Simulation summary

Crystal	Symmetry	Functional	Remark	Formation enthalpy [eV per atom]
K2BaIrO5	Immm	MACE-MPA-0 (machine-learned potential)	-	-1.65
strontium zirconium lead oxide Sr₂ZrPbO₆	Pmna	HSE06	-	-2.55
VMo₂ intermetallic	I4/mmm	PBEsol	-	-0.13
FeMoCo₁₆ intermetallic	C2/m	r2SCAN	-	0.04
Fe6CGe2	P-62m	r2SCAN	-	0.08
In₃PAs₂	P-3m1	PET-OMat-S (machine-learned potential)	-	-0.02
C₄SO₇	R3	MACE-MPA-0 (machine-learned potential)	-	-0.62
CuZn₂P₂O₈	P-1	r2SCAN	-	-2.04
rhodium lead arsenide Rh₂PbAs	Pmc2₁	r2SCAN+SOC	doubtful: it includes the strain energy of another functional's geometry	-0.30
YReCo₄ intermetallic	F-43m	PBEsol	-	0.12
AgCuHgSnSe₄	Ama2	LDA	-	-0.12
NiCo₃ intermetallic	P4/mmm	MACE-MPA-0 (machine-learned potential)	-	0.11